According to DFT (LDA), the (010) surface of Sc3AsTe3 (P21/m) (7.9 Å film) (remark: doubtful: it includes the strain energy of another functional's geometry) has a specific surface energy of 0.85 J m⁻². At the OFR2 level, Ru2YbGe2 (I4/mmm) shows an electronic density of states near the Fermi level (within about 0.4 eV) of 0.507 states/eV per atom. At the AM05 level, CsRbSn2O3 (R-3m) shows a calculated largest energy gap near the Fermi level of 1.125 eV and a calculated ε(lowest unoccupied) − ε(highest occupied) of 1.125 eV. At the optB88-vdW level, nickel trialuminide (Pnma) shows an electronic density of states near the Fermi level (within about 0.4 eV) of 0.288 states/eV per atom. At the DFT-PBEsol level, In4Ni2Mg (R-3m) (remark: without LO-TO splitting) shows a highest-frequency Γ mode without LO–TO splitting of 264 cm⁻¹. According to DFT-r2SCAN, the (100) surface of BeAg2SnSe4 (I-4) (8.8 Å film) has a specific surface energy of 0.66 J m⁻². At the DFT-PBEsol level, a (11-20)-oriented yttrium selenide fluoride surface (P63/mmc) (5.9 Å film) shows a specific surface energy of 0.87 J m⁻². According to DFT-r2SCAN, selenium-site bromine (site 2 of 4) in Cd3Mg3S2Se4 (Cm) (1 in 12) has an a-axis lattice constant of 15.64 Å, a unit-cell parameter b of 4.243 Å, a c-axis lattice parameter of 10.06 Å, a ⟨d⟩ from the doped site to its 4 NNs of 2.844 Å and a ΔV/V (per-atom volumes) of 1.854 %. At the MACE-MPA-0 (machine-learned potential) level, a (0001)-oriented AgPd3 surface (P63/mmc) (4.6 Å film) shows a specific surface energy of 1.11 J m⁻². At the DFT (LDA) level, TaS2H (R3m) shows a calculated smallest direct gap of 1.977 eV. According to DFT-r2SCAN, Nb2ScO6 (P21/c) has a shortest interatomic contact of 1.922 Å. At the DFT-PBEsol level, Sc2AsO (R-3m) shows an electronic density of states near the Fermi level (within about 0.4 eV) of 0.396 states/eV per atom, a Hill-averaged shear modulus G_H of 66.56 GPa, a VRH-averaged elastic modulus E of 169.2 GPa, a c11 of 184.5 GPa, a c12 of 84.30 GPa and a c13 of 90.40 GPa.